Simulation summary

Crystal, Symmetry, Theory, Result
ZrNbSi, P4/nmm, r2SCAN, zirconium 4d density of states at the Fermi energy per eV per zirconium atom 0.55; niobium 4d density of states at the Fermi energy per eV per niobium atom 0.52; silicon 3p density of states at the Fermi energy per eV per silicon atom 0.095
rhombohedral Rb6NbI12, "R-3, no. 148", r²SCAN+rVV10, niobium 4d density of states at the Fermi energy per eV per niobium atom 0.12; iodine 5p density of states at the Fermi energy per eV per iodine atom 1.17
tetragonal Ta3W2Fe, "P4/mmm, no. 123", r2SCAN, tantalum 5d density of states at the Fermi energy per eV per tantalum atom 0.36; tungsten 5d density of states at the Fermi energy per eV per tungsten atom 0.48; iron 3d density of states at the Fermi energy per eV per iron atom 0.47
IrNb3S8, C2/m, r²SCAN+rVV10, iridium 5d density of states at the Fermi energy per eV per iridium atom 0.15; niobium 4d density of states at the Fermi energy per eV per niobium atom 0.56; sulfur 3p density of states at the Fermi energy per eV per sulfur atom 0.15
YTiCo2, P4/mmm, r2SCAN, yttrium 4d density of states at the Fermi energy per eV per yttrium atom 0.49; titanium 3d density of states at the Fermi energy per eV per titanium atom 0.40; cobalt 3d density of states at the Fermi energy per eV per cobalt atom 0.25
trigonal La2MgZn3, "P-3m1, no. 164", r2SCAN, lanthanum 5d density of states at the Fermi energy per eV per lanthanum atom 1.17; lanthanum 4f density of states at the Fermi energy per eV per lanthanum atom 0.13; zinc 3d density of states at the Fermi energy per eV per zinc atom 0.012
orthorhombic MgSi, "Pnma, no. 62", r2SCAN, silicon 3p density of states at the Fermi energy per eV per silicon atom 0.26
monoclinic Ba7RhAu4, "Cm, no. 8", r2SCAN, barium 5d density of states at the Fermi energy per eV per barium atom 0.73; rhodium 4d density of states at the Fermi energy per eV per rhodium atom 0.11; gold 5d density of states at the Fermi energy per eV per gold atom 0.021
cubic Cs3Sn4Br12, "Im-3m, no. 229", r²SCAN+rVV10, tin 5s density of states at the Fermi energy per eV per tin atom 0.20; tin 5p density of states at the Fermi energy per eV per tin atom 0.084; bromine 4p density of states at the Fermi energy per eV per bromine atom 0.095
cubic ScRhIrAl, "F-43m, no. 216", r2SCAN, scandium 3d density of states at the Fermi energy per eV per scandium atom 0.089; rhodium 4d density of states at the Fermi energy per eV per rhodium atom 0.098; iridium 5d density of states at the Fermi energy per eV per iridium atom 0.085; aluminum 3p density of states at the Fermi energy per eV per aluminum atom 0.056
orthorhombic MgRhAl4, "Pmma, no. 51", r2SCAN, rhodium 4d density of states at the Fermi energy per eV per rhodium atom 0.23; aluminum 3p density of states at the Fermi energy per eV per aluminum atom 0.19
monoclinic La6Ga2C, "P2_1/c, no. 14", r2SCAN, lanthanum 5d density of states at the Fermi energy per eV per lanthanum atom 0.90; lanthanum 4f density of states at the Fermi energy per eV per lanthanum atom 0.095; gallium 4s density of states at the Fermi energy per eV per gallium atom 0.015; gallium 4p density of states at the Fermi energy per eV per gallium atom 0.42; carbon 2p density of states at the Fermi energy per eV per carbon atom 0.20